clean (110) facet of Mo, reaction MoO2Cl2 → MoO2Cl* + Cl* at a full inhibitor layer of 2,2,6,6-tetramethyl-3,5-heptanedione (enol) (bound by Hthd → C11H19O2* + ½ H2; 1.3 per nm²), 1.54 nm² cell | rev-vdW-DF2//r2SCAN+rVV10 (remark: not checked against measurements) | reaction energy from the separated reactants to the adsorbed products: -4.94 eV
reaction Ru(cymene)(chd)* + O* → Ru(cyclo[CH2CHCHCHCHCH])(cymene)* + OH* on Ru(10-11), chd: 1,3-cyclohexadiene, cymene: p-cymene | RPBE//rev-vdW-DF2 (remark: this method puts whole depositions too far uphill) | ΔE of reaction with adsorbates at infinite separation: -1.55 eV
the reaction cyclo[CH2CH2CH2CH2CH2CH2]* → cyclo[CH2CH2CH2CH2CH2CH]* + H* on Si-terminated hexagonal MoSi2(10-11) | rev-vdW-DF2 (remark: not checked against measurements) | ΔE of reaction with adsorbates at infinite separation: -0.27 eV
amorphous SiO2 with 4.1×10¹⁴ OH/cm², reaction [C4H9O3P]H* + HfI4 → [C4H9O3P]HfI3* + HI at a full inhibitor layer of butylphosphonic acid (bound by BuPO3H2 + OH* → PC4H10O3* + H2O; 3.4 per nm²), less one molecule per cell,, 1.45 nm² cell | rev-vdW-DF2//r2SCAN+rVV10 (remark: not checked against measurements; a chelated product may be lower; one patch of a glass that a learned potential made; the slab has a lower form) | reaction energy from the separated reactants to the separated products: -0.86 eV